* HfTiNbSn (P4mm, #99): OFR2 (remark: doubtful: it includes the strain energy of another functional's geometry) enthalpy of formation -0.27 eV per atom
* Pd3Au2Al (Cmmm, #65): r²SCAN enthalpy of formation -0.47 eV per atom
* Ba2Pt2Al3 (C2/m): r²SCAN enthalpy of formation -0.84 eV per atom
* NaO2Cl (C2/c, #15): LDA (remark: doubtful: it includes the strain energy of another functional's geometry) enthalpy of formation -0.90 eV per atom; vs expt.: formation enthalpy = -72.65 kcal/mol (298 K)
* In2GaTe2Se (Imm2, #44): PET-OMAD-S (machine-learned potential) enthalpy of formation -0.31 eV per atom
* Sc3Pt2Sn3 (P-62m): PBEsol enthalpy of formation -0.96 eV per atom
* WMo2Ru3 (P-6m2, #187): PBEsol enthalpy of formation 0.08 eV per atom
* ordered Sr2.5Ca0.5Zn2 (P4/mmm, #123): r2SCAN+D3(BJ)-ATM enthalpy of formation -0.13 eV per atom
* NbPdTe2 (P21/c), sheet, 1 layer: r2SCAN+D3(BJ) enthalpy of formation -0.38 eV per atom
* ordered Ba0.5Sr1.5CuAsO (Pm, #6): r2SCAN+rVV10 enthalpy of formation -1.63 eV per atom
* Ti2TaMo6 (C2/m, #12): MACE-MPA-0 (machine-learned potential) enthalpy of formation -0.09 eV per atom
* ordered RhAsTe0.25Se0.75 (R3, #146): PET-OMAD-S (machine-learned potential) enthalpy of formation -0.56 eV per atom